formula; space group; method; result
C7H8O9PbS; P-1, No. 2; r2SCAN+rVV10; "distance to the convex hull 122 meV per atom; atomization energy per atom 4.85 eV per atom; density ρ 3.10 g/cc; spin-orbit-corrected formation energy per atom -0.815 eV per atom"
BaAu4Zn2; I4/mmm; r²SCAN; "EFG Vzz (Ba) -3.57 ×10²¹ V/m²; ηQ(Ba) 0.00; magnitude of CQ(Ba) 20.4 MHz; highest-frequency Ba NQR line 10.2 MHz; EFG Vzz (Zn) -0.36 ×10²¹ V/m²; ηQ(Zn) 0.00"
SnRb2S3; C2/m, No. 12; r2SCAN+rVV10; "nearest-neighbour bond length d(Sn–S) 2.34 Å; nearest-neighbour bond length d(Rb–S) 3.22 Å"
BiAgSr2S4; P2/m, No. 10; r2SCAN+rVV10; "elastic stiffness C44 28.9 GPa; elastic stiffness C55 30.3 GPa; elastic stiffness C66 29.6 GPa; elastic stiffness C15 -9.8 GPa; elastic stiffness C25 6.3 GPa; elastic stiffness C35 -0.3 GPa"
stillwellite-type BaBAsO5; -; r²SCAN; electron effective mass m* 0.55 m0
Li2CrHf2S6; C2/m; r²SCAN; V/N 19 Å^3/atom
Sc4ZrNi2Bi; I4/mcm; r²SCAN; E_form -0.4 eV per atom
InMgSc; P6_3/mmc, No. 194; r²SCAN; "color coordinate L* 78; CIELAB a* 2; b* -4; chroma (C*ab) 5"
Co2IrGa3; P4/mmm; r²SCAN; "color coordinate L* 74; CIELAB a* 0.00; b* 4; chroma (C*ab) 4"
AlBiSr2Se5; Cmc2_1, No. 36; r2SCAN shifted to the HSE06 gap+SOC; "static refractive index n(0) 2.78; electronic contribution to the dielectric constant 7.72; RI at 589 nm 3.46; double refraction at long wavelengths 0.078; optical birefringence at 589 nm 0.262; absorption threshold for vertical transitions at α = 1 μm⁻¹ 2.02 eV"
Bi2PdCa; Cmcm, No. 63; r2SCAN+rVV10; "elastic shear modulus 15.4 GPa; Young's modulus E 42.8 GPa; Poisson ratio 0.39; density ρ 9.12 g/cc; bulk modulus B 65.4 GPa; universal anisotropy index A^U 2.3"
YCrO4; I4122; r2SCAN+U; calculated direct band gap 0.62 eV